First-principles data

HSE06 ΔSCF on r2SCAN geometries gives an In atom (with a share of the trapped electrons; neighbours O at 2.10, 2.19, 2.34 and 2.63 Å; nearest metal Zn at 2.86 Å; 2.0 Å from the defect) at an O vacancy holding one H (charge -1; as H on metal; the missing O was bonded to 1 In, 2 Ga and 1 Zn; nearest metals Zn at 1.6 Å, In at 2.0 Å, Ga at 2.3 Å, In at 3.2 Å and Ga at 3.4 Å) in low-density a-InGaZnO$_4$ (ρ = 5.24 g/cm³) (remark: not checked against measurements; a learned potential made the glass; it may ionize in a larger cell; metals trap two of the electrons, and in HSE06 such forms are almost never as stable as charge +1; without the cell's charged background, about 0.2 eV higher per unit of positive charge) a core-electron binding energy shift ΔCEBE of In 3d from the In mean in the defect-free film of -1.01 eV.
transition-state theory on rev-vdW-DF2//r2SCAN+rVV10 predicts that the reaction OH* + nPrCOOH → C4H7O2* + H2O (nPrCOOH = butanoic acid) on methylated amorphous SiO2 (a model of SiOCH), with 2.8 Si-CH3 and 1.4 OH per nm² (1.45 nm² cell, gas at 10 Pa) (remark: not checked against measurements; one patch of a glass that a learned potential made; the slab may have a lower form) has an Arrhenius activation energy for product desorption into the gas phase at 250 °C of 0.25 eV and a base-10 logarithm of the product desorption rate constant in s⁻¹ at 250 °C of 12.3.
rev-vdW-DF2 predicts that the reaction MeCpH* → (MeCp)* + H* on Ru(0001) (MeCpH: 1-methylcyclopentadiene) (remark: this method missed its lab check) has an activation barrier relative to the adsorbed reactant of 0.25 eV and a transition-state level on the energy profile, with the gas-phase reactant as zero of -2.15 eV.
r2SCAN predicts that a chromium atom occupying a hafnium lattice site in monoclinic hafnium dioxide (charge-state-specific ground-state geometry) (remark: not checked against measurements) has an acceptor level (0/-) above E$_v$ of 1.14 eV, a dε(0/-1)/dP, referenced to the VBM of 14 meV/GPa and a ∂(E$_{CBM}$ − ε(0/-1))/∂P of -9 meV/GPa.